DFT results

With DFT-r2SCAN, we obtain for Mg3IrAg2In3 (P-62m) a V/N of 19.4 A^3/atom.